Computed values

La-Rh-Zn-Ga compound La2Rh4ZnGa3 [P-4m2, tetragonal], neutral Va_Ga defect (5-fold site), 30-atom cell, from the pure elements / rev-vdW-DF2 (remark: doubtful: it includes the strain energy of another functional's geometry) / formation energy E_f 2.01 eV
NaBH3 [P-1, triclinic], K_Na defect, 1 in 12 / PBEsol+D3 (remark: doubtful: it includes the strain energy of another functional's geometry) / energy of substitution -0.19 eV
CsAg3Se2 [C2/m], (100) surface, 22.8 Å film / r2SCAN+rVV10 / surface energy per unit area 0.59 J m-2
Fr6H2BrF3 [Cm] / hybrid DFT (HSE06) / conduction-band effective mass 0.42 m_e
U-Ir-Sn compound UIrSn [P-62m, hexagonal], (10-10)-oriented surface, 6.3 Å film / DFT (PBEsol) / vacuum work function 3.22 eV
Sr2PdZn [R3m], (11-20) surface, 8.8 Å film / vdW-DF3-opt2 (remark: doubtful: it includes the strain energy of another functional's geometry) / surface energy per unit area 0.66 J m-2
α-WO3 [P4/nmm, tetragonal] / DFT (r2SCAN) / heat of formation -2.30 eV atom⁻¹; vs measured: WO3 (monoclinic, P21/c): formation enthalpy = -842.7 kJ/mol (298 K)
V-Rh compound V3Rh7 [C2/m, monoclinic], (110)-oriented surface, 14.5 Å film / hybrid DFT (HSE06) / calculated Eg 0.00 eV
Ti2Co3Si [P63/mmc] / DFT (PBEsol) / density of states within about 0.4 eV of the Fermi energy 1.069 states/eV per atom
Pd-Ag-Sn compound Pd3Ag2Sn [P2/m, monoclinic], (001)-oriented surface, 20.8 Å film / optPBE-vdW / density of states within about 0.2 eV of the Fermi energy 0.339 states/eV per atom
body-centered tetragonal In, As_In defect, 1 in 32 / DFT (PBEsol) / density of states within about 0.4 eV of the Fermi energy 0.420 states/eV per atom
Ta-Ru compound Ta4Ru [I4/m, tetragonal], (110)-oriented surface, 10.2 Å film / DFT (r2SCAN) / vacuum work function 4.06 eV
La-Pt-Ga-Al compound La2Pt4GaAl3 [P-4m2, tetragonal], neutral Va_Al defect (5-fold site), 40-atom cell / hybrid DFT (HSE06) / density of states within about 0.4 eV of the Fermi energy 0.549 states/eV per atom
Y-Ru-Au compound Y3Ru2Au [P4/mmm, tetragonal] / DFT (r2SCAN) / a-axis lattice constant 3.438 Å / unit-cell parameter c 10.50 Å / D_calc 8.909 g/cm^3 / average distance from each atom to its closest neighbor 2.954 Å / minimum atomic pair distance r_min 2.911 Å
Mg-Y-Sc-Al compound MgYScAl [F-43m, cubic], (110)-oriented surface, 5.0 Å film / DFT-LDA / vacuum work function 3.08 eV
Ga2TeS [C2/m, monoclinic], 2D form, 1 layer / PBEsol+D3(BJ) / electron affinity (EA) 4.24 eV
TaMoS2Te2, 2D form / TM (remark: doubtful) / vacuum work function 4.89 eV
Sc-Pd-Ni-Sn compound Sc3Pd2NiSn3 [P-62m, hexagonal], neutral Sc_i defect, 27-atom cell, from the pure elements / DFT (PBEsol) / formation energy E_f 3.34 eV
chalcopyrite CuAlTe2, Ti_Al defect, 1 in 8 / DFT (PBEsol) / calculated HOMO-LUMO energy gap ΔEHL 0.000 eV
CaZn2GaSi [I-4m2], (100) surface, 4.0 Å film / PET-OMat-S (machine-learned potential) / surface energy per unit area 0.68 J m-2
BaCaCdSb2 (barium calcium cadmium antimonide) [Cmc2_1, orthorhombic], (100)-oriented surface, 4.7 Å film / DFT (r2SCAN) / electron affinity (EA) 2.88 eV
BaSn2Te3 (barium tin telluride) [P-1, triclinic] / hybrid DFT (HSE06) / calculated minimum vertical band gap 1.075 eV / hole effective mass (harmonic mean over directions) 0.163 m_e
In2Ga3As4Sb [I-4m2] / DFT (PBEsol) / c44 36.48 GPa / νH 0.283 / hardness (Vickers, empirical estimate) 4.504 GPa / polycrystalline longitudinal elastic wave velocity vl 4.233 km/s / polycrystalline shear wave velocity 2.329 km/s / elastic-constant Debye temperature TD 260.9 K
Pt-Ga-Al compound PtGaAl4 [I4_1/amd, tetragonal], (110)-oriented surface, 4.2 Å film / hybrid DFT (HSE06) (remark: doubtful: it includes the strain energy of another functional's geometry) / surface energy per unit area 1.26 J m-2
Rb2Sn2O3 (rubidium tin oxide) [R-3m, rhombohedral] / DFT (PBEsol) / calculated largest energy gap near the Fermi level 0.951 eV / calculated HOMO-LUMO energy gap ΔEHL 0.951 eV
L12 CrPd3, Co_Cr defect, 1 in 8 / DFT (PBEsol) (remark: doubtful) / M_tot per cell 0.554 μ_B
delta-Al3Ni2 [P-3m1, trigonal] / hybrid DFT (HSE06) / density of states within about 0.4 eV of the Fermi energy 0.215 states/eV per atom
CaRh2Ge2 (calcium rhodium germanide) [P4/nmm, tetragonal] / DFT (PBEsol) / c33 169.7 GPa / c44 36.85 GPa / νH 0.373 / polycrystalline longitudinal elastic wave velocity vl 4.913 km/s / polycrystalline shear wave velocity 2.212 km/s / elastic-constant Debye temperature TD 285.8 K
Ti5Sn3O (titanium tin oxide) [P6_3/mcm, hexagonal], neutral Sn_Ti defect (8-fold site), 36-atom cell / DFT (r2SCAN) / mean outward displacement of first-shell atoms from the defect site 0.074 Å / displacement d_max of the most displaced host atom 0.111 Å
LaMnSbO6 [P312, trigonal] / TASK / hole effective mass (harmonic mean over directions) 2.712 m_e / maximum local spin moment 3.071 μ_B
Co4PtNi8 [C2/m], (100) surface, 7.8 Å film / DFT (r2SCAN) / vacuum work function 4.42 eV
Ag-Al compound Ag2Al [P4/nmm, tetragonal], Pt_Ag defect (next to 12 Ag), 1 in 16 / DFT-LDA (remark: doubtful: it includes the strain energy of another functional's geometry) / energy of substitution -0.10 eV